Simulation summary

1. bare RuAl(110), surface Ru atom (bonded to 6 Al and 4 Ru, and to 3 C and Ru of the adsorbate; 0.4 Å above the adsorbate-free surface's top heavy atom) beside reacted (benzene)(1,3-cyclohexadiene)ruthenium (split into C12H13Ru (on Al and Ru) and H (on Ru)), coverage 1.00 per nm²: r2SCAN ΔSCF on r2SCAN+rVV10 geometries (remark: its lab check passed, but had no case like this; other products may be lower) ΔBE(Ru 3d5/2) vs. the substrate peak 0.68 eV, ΔBE_initial(Ru 3d5/2) vs. substrate peak 0.67 eV, Ru 3d5/2 XPS shift due to final-state effects, measured from the substrate's own peak 0.01 eV